DFT results

HSE06 ΔSCF run on SiO2 on Si(001), Si atom (bonded to 1 S at 2.12 Å and 3 Si at 2.33 to 2.40 Å; bonded to the added S; 0.8 Å into the Si from the interface) at a Si dangling bond (backed by three Si, a model of the Pb1 centre) with added SH (charge 0; 0.4 Å into the amorphous SiO2 from the interface) in a stack (remark: atoms' shifts narrowly missed their lab check; one small model of the interface; the frozen core made Si's shifts 12% too large in test molecules) finished: silicon 2p core-electron binding energy relative to its average inside the Si with the defect absent = 0.48 eV